Computed values

Compound & Space group & Case & Functional & Remark & Result \\
\hline
Zr$_3$ZnP & Cmcm & - & DFT-PBEsol & - & D(E) averaged from about 0.4 eV below to about 0.4 eV above E$_F$ 0.737 states/eV per atom \\
MgAl$_2$Nb$_6$C$_3$ & Cm & - & DFT-r2SCAN & - & cell volume per atom 14.9 Å3/atom \\
La2Zr2GeO9 & C2/m & - & DSH+SOC & - & calculated width of the largest electronic gap close to E$_F$ 6.776 eV; calculated electronic gap between occupied and empty levels 6.776 eV \\
Y$_2$Rh$_3$Si & P6$_3$/mmc & neutral Rh vacancy defect ($\mathrm{v_{Rh}}$), 36-atom host supercell & DFT-r2SCAN & - & mean outward displacement of first-shell atoms from the defect site 0.003 Å; largest displacement of a host atom 0.158 Å \\
Ti4ZnGa11 & P4mm & - & DFT-PBEsol & - & C$_{33}$ 204.2 GPa; C$_{44}$ 67.13 GPa; ν (Hill average) 0.229 \\
Sr8SnPbO12 & R-3 & - & DFT-r2SCAN & - & strong-absorption onset (α = 10 μm⁻¹) 3.537 eV; R at 589 nm 11.72 %; index of refraction n for 589 nm light 2.041; k at 589 nm 0.000; index of refraction n for 193 nm light 2.093; k at 193 nm 0.935 \\
AgSnSb & F-43m & - & SevenNet-0 (machine-learned potential) & - & cell volume per atom 26.8 Å3/atom \\
Rh$_4$Zn$_3$Sb & I4/mmm & - & DFT-r2SCAN & - & E$_{form}$ -0.51 eV/atom \\
Cu$_2$Al$_3$ & P$\bar{3}$m1 & Cu-site Co ($\mathrm{Co_{Cu}}$), on 1 of 12 sublattice sites & vdW-DF-C09 & doubtful: it includes the strain energy of another functional's geometry & substitution energy E$_{sub}$ -1.71 eV \\
Au$_2$LiPO$_4$ & I$\bar{4}$ & - & MACE-MPA-0 (machine-learned potential) & - & cell volume per atom 13.0 Å3/atom \\
GaSF & R3m & 2D slab, N = 2 layers & HSE06+D3(BJ) & doubtful & electron affinity 3.00 eV \\
montebrasite (LiHAlPO5) & - & neutral Al-site vacancy (site 2 of 2), 36-atom cell & DFT-PBEsol & - & total spin moment per cell 3 Bohr magnetons \\
rock-salt YSe & Fm-3m & (001) surface, 8.5 Å film & DFT-r2SCAN & doubtful & E$_{vac}$ − E$_F$ 2.44 eV \\
Ti$_3$IrCo$_2$(101) & P4/mmm & d$_{slab}$ = 8.4 Å & DFT-r2SCAN & doubtful & E$_{vac}$ − E$_F$ 4.03 eV \\
Ge$_2$MnSe$_4$ & R$\bar{3}$m & - & PBEsol+DMFT & - & largest lasting magnetic moment of any d shell in the paramagnetic regime 3.874 Bohr magnetons; instantaneous d-shell moment (maximum over sites) 4.004 Bohr magnetons \\
Ti$_6$Al$_2$P & P$\bar{6}$2m & neutral Ti vacancy defect ($\mathrm{v_{Ti}}$) (14-fold site), 54-atom cell, μ$_i$ = μ$_i$(pure element) & optB86b-vdW & doubtful: it includes the strain energy of another functional's geometry & E$_{form}$ 2.78 eV \\
HfNb$_2$CN$_2$ & I4mm & - & DFT-HSE06 & - & D(E) averaged from about 0.2 eV below to about 0.2 eV above E$_F$ 0.233 states/eV per atom \\
Ba$_2$Pd$_6$CuP & R$\bar{3}$m & - & DFT-PBEsol & - & cell volume per atom 20.0 Å3/atom \\
In$_2$AsSb & Pm & neutral In vacancy defect ($\mathrm{v_{In}}$) (site 3 of 6), 24-atom cell, μ$_i$ = μ$_i$(pure element) & TM & doubtful: it includes the strain energy of another functional's geometry & E$_{form}$ 2.31 eV \\
Ta$_4$NiAl & P4/mcc & Al-site Ge ($\mathrm{Ge_{Al}}$), on 1 of 4 sublattice sites & DFT-HSE06 & - & substitution energy E$_{sub}$ -0.94 eV \\
alpha-ThSi2-type LaGe$_2$ & - & Ge-site Si ($\mathrm{Si_{Ge}}$), on 1 of 20 sublattice sites & DFT-HSE06 & - & D(E) averaged from about 0.4 eV below to about 0.4 eV above E$_F$ 0.353 states/eV per atom \\
SrPdTe(110) & I4$_1$md & d$_{slab}$ = 14.1 Å & SCAN+rVV10 & - & calculated E$_g$ (direct) 0.606 eV \\
SrIrPdGa$_2$(100) & P4/nmm & d$_{slab}$ = 4.3 Å & DFT-PBEsol & - & E$_{vac}$ − E$_F$ 3.01 eV \\
Y$_3$Sb$_2$Se(11$\bar{2}$0) & P$\bar{3}$m1 & d$_{slab}$ = 4.2 Å & DFT-HSE06 & - & E$_{vac}$ − E$_F$ 3.21 eV \\
Sn5Ge8C & Cm & neutral Ge-on-Sn antisite (site 1 of 5), 42-atom cell, from the pure elements & N12 & doubtful: it includes the strain energy of another functional's geometry & E$_{form}$ 0.79 eV \\
Ga$_3$Al$_2$P$_5$(100) & Imm2 & d$_{slab}$ = 7.7 Å & DFT (LDA) & doubtful: it includes the strain energy of another functional's geometry & surface energy per unit area 1.02 J m-2 \\
ScCu$_2$Si & Cmcm & Si-site Sn ($\mathrm{Sn_{Si}}$), on 1 of 8 sublattice sites & DFT-r2SCAN & - & lattice parameter along the a axis 3.897 Å; unit-cell parameter b 9.561 Å; unit cell dimension c 6.362 Å; average of the 9 shortest interatomic distances from the doping site 2.692 Å; per-atom volume change ΔV/V$_0$ 2.282 % \\
Ge3N4 & P31c & Re substituting for Ge (site 2 of 2), 1 in 12 & DFT (LDA) & - & total spin moment per cell 1 Bohr magnetons; largest atomic spin magnetic moment 0.629 Bohr magnetons \\
GdTaO$_4$ & P2/c & Ta-site Mo ($\mathrm{Mo_{Ta}}$), 25% Mo-doped & PBEsol+SOC & doubtful & total spin moment per cell 28.81 Bohr magnetons; largest atomic spin magnetic moment 6.755 Bohr magnetons; highest atom-resolved orbital moment m$_L$ in absolute value 0.047 Bohr magnetons \\
CuGa$_2$AsSe$_2$(100) & Cmc2$_1$ & d$_{slab}$ = 11.9 Å & SG4 & - & ionization potential 4.49 eV \\
Ti$_4$As$_3$ & I$\bar{4}$3d & As-site Zn ($\mathrm{Zn_{As}}$), on 1 of 12 sublattice sites & DFT (LDA) & doubtful: it includes the strain energy of another functional's geometry & substitution energy E$_{sub}$ 1.67 eV \\
As2SSe2 & C2/m & Cd substituting for As (6-fold site), 1 in 12 & mBEEF & doubtful: it includes the strain energy of another functional's geometry & substitution energy E$_{sub}$ -0.27 eV \\